DFT results

## Pd2Mg3 (P-3m1, #164)
SG4 results
B_0: 75 GPa